Computed values

When Ba2 Cu2 In1 O7 Y1 (space group P4/mmm, No. 123) is calculated with r2SCAN+U, the Cu–O nearest-neighbor distance is 1.92 Å, the In–O nearest-neighbor distance is 2.01 Å, the Y–O nearest-neighbor distance is 2.39 Å and the Ba–O nearest-neighbor distance is 2.62 Å.
When K4Cu3Br10 (space group I4/mmm) is calculated with r2SCAN+rVV10, the Cu–Br nearest-neighbor distance is 2.53 Å and the K–Br nearest-neighbor distance is 3.24 Å.
We ran r2SCAN on Cr1 Cu2 Ni9 (space group P4/mmm, No. 123) and found that its Ni–Cu nearest-neighbor distance is 2.47 Å, its minimum Ni–Ni interatomic distance is 2.47 Å and its Cr–Ni nearest-neighbor distance is 2.48 Å.
When Eu1 O5 Si1 V1 (space group P$\bar{1}$, No. 2) is calculated with r2SCAN+U, the Si–O nearest-neighbor distance is 1.63 Å, the V–O nearest-neighbor distance is 1.79 Å and the Eu–O nearest-neighbor distance is 2.36 Å.
We ran r2SCAN on Ni1 Pd1 Pt2 (space group P4/mmm, No. 123) and found that its Ni–Pt nearest-neighbor distance is 2.71 Å and its Pd–Pt nearest-neighbor distance is 2.71 Å.
We ran r2SCAN+rVV10 on S1 Sn5 Te4 (space group R3m, No. 160) and found that its Sn–S nearest-neighbor distance is 2.88 Å and its Sn–Te nearest-neighbor distance is 3.10 Å.
We ran r2SCAN on H1 Ho1 Se1 (space group P$\bar{6}$m2, No. 187) and found that its Ho–H nearest-neighbor distance is 2.20 Å and its Ho–Se nearest-neighbor distance is 2.93 Å.
We ran r2SCAN on La2Co3Ru (space group Cm) and found that its minimum Co–Co interatomic distance is 2.49 Å, its Co–Ru nearest-neighbor distance is 2.58 Å and its La–Co nearest-neighbor distance is 2.97 Å.
When Bi2 N1 Ti6 (space group P$\bar{3}$m1, No. 164) is calculated with r2SCAN, the Ti–N nearest-neighbor distance is 2.08 Å and the Ti–Bi nearest-neighbor distance is 2.99 Å.
When F6 Mn1 Rb2 Sr1 (space group Fm$\bar{3}$m, No. 225) is calculated with r2SCAN+U, the Mn–F nearest-neighbor distance is 2.11 Å, the Sr–F nearest-neighbor distance is 2.36 Å and the Rb–F nearest-neighbor distance is 3.16 Å.
When BaPdInSn (space group R3m) is calculated with r2SCAN, the Pd–In nearest-neighbor distance is 2.76 Å, the Pd–Sn nearest-neighbor distance is 2.83 Å and the Ba–Pd nearest-neighbor distance is 3.33 Å.
We ran r2SCAN on In5 Ru1 Sc6 (space group Cmmm, No. 65) and found that its Sc–Ru nearest-neighbor distance is 2.84 Å and its Sc–In nearest-neighbor distance is 2.94 Å.
We ran r2SCAN on Ga1 Ir1 Mn1 Ni1 (space group I$\bar{4}$m2, No. 119) and found that its Mn–Ir nearest-neighbor distance is 2.59 Å, its Mn–Ni nearest-neighbor distance is 2.59 Å and its Ni–Ga nearest-neighbor distance is 2.59 Å.
When Al7 Au3 Sm1 (space group R$\bar{3}$c, No. 167) is calculated with r2SCAN, the Au–Al nearest-neighbor distance is 2.58 Å and the Sm–Au nearest-neighbor distance is 3.25 Å.
When Ir4 Mn3 Ni1 (space group Pmmm, No. 47) is calculated with r2SCAN, the Mn–Ir nearest-neighbor distance is 2.61 Å and the Ni–Ir nearest-neighbor distance is 2.62 Å.
When B2 Ni1 Sc1 (space group Pnma, No. 62) is calculated with r2SCAN, the minimum B–B interatomic distance is 1.74 Å, the Ni–B nearest-neighbor distance is 2.10 Å and the Sc–B nearest-neighbor distance is 2.55 Å.
When Hf5 Ru4 Ta1 (space group P4/mmm, No. 123) is calculated with r2SCAN, the Hf–Ru nearest-neighbor distance is 2.78 Å and the Hf–Ta nearest-neighbor distance is 2.97 Å.
We ran r2SCAN on Mn1 Ru1 V1 Zn1 (space group F$\bar{4}$3m, No. 216) and found that its Mn–Zn nearest-neighbor distance is 2.59 Å, its V–Mn nearest-neighbor distance is 2.59 Å and its V–Ru nearest-neighbor distance is 2.59 Å.
When Au2 Mg1 Y2 (space group P4/mbm, No. 127) is calculated with r2SCAN, the Y–Au nearest-neighbor distance is 2.93 Å and the Mg–Au nearest-neighbor distance is 3.08 Å.
We ran r2SCAN on Y6AlSi2 (space group Immm) and found that its minimum Si–Si interatomic distance is 2.37 Å, its Y–Si nearest-neighbor distance is 2.87 Å and its Y–Al nearest-neighbor distance is 3.11 Å.
When O6 Rh1 Sb1 Sn1 (space group P4$_2$nm, No. 102) is calculated with r2SCAN, the Sb–O nearest-neighbor distance is 1.99 Å, the Rh–O nearest-neighbor distance is 2.03 Å and the Sn–O nearest-neighbor distance is 2.05 Å.
When O12 Se3 Y2 (space group R$\bar{3}$c, No. 167) is calculated with r2SCAN, the Se–O nearest-neighbor distance is 1.63 Å and the Y–O nearest-neighbor distance is 2.22 Å.
We ran r2SCAN+rVV10 on C16H10CuN12 (space group P-1) and found that its N–H nearest-neighbor distance is 1.03 Å, its C–H nearest-neighbor distance is 1.08 Å, its C–N nearest-neighbor distance is 1.17 Å and its Cu–N nearest-neighbor distance is 1.93 Å.
When Al1 Cu2 Ga1 Sr1 (space group Imm2, No. 44) is calculated with r2SCAN, the Cu–Al nearest-neighbor distance is 2.47 Å, the Cu–Ga nearest-neighbor distance is 2.51 Å and the Sr–Ga nearest-neighbor distance is 3.28 Å.